CoTeO (P4/nmm)
functional: hybrid DFT (HSE06)
density of states within about 0.4 eV of the Fermi energy: 0.204 states/eV per atom

NiFe8Pt3 (P2/m)
functional: DFT (PBEsol)
polycrystalline P-wave velocity: 4.907 km s⁻¹
polycrystalline shear wave velocity: 2.475 km s⁻¹
Debye temperature Θ$_D$ from the average sound velocity: 357.8 K

Pb3GeSi10 (R3m)
functional: DFT (r2SCAN)
formation energy: 0.26 eV/atom

Nb$_6$Mo$_5$Co (Immm)
functional: DFT (PBEsol)
formation energy: -0.10 eV/atom

TaSiC$_2$ (P$\bar{4}$m2)
functional: vdW-DF2
density of states within about 0.2 eV of the Fermi energy: 0.619 states/eV per atom
⟨v$_F$⟩: 3.563 10⁵ m/s

MgB$_2$Se$_4$ (I4/m)
functional: DFT (r2SCAN)
formation energy: -0.45 eV/atom

BaPd$_2$AsSb (I4/mmm), +2.25% shear strain between [001] and [110]
functional: DFT (r2SCAN)
density of states within about 0.2 eV of the Fermi energy: 0.396 states/eV per atom
strain-induced change in total energy: 1.518 meV atom⁻¹
shearing stress: 0.936 GPa

Ga$_2$Si$_2$O$_7$ (C2/m), -1.2% uniaxial strain along [001]
functional: DFT (r2SCAN)
atomic volume: 10.4 Å^3/atom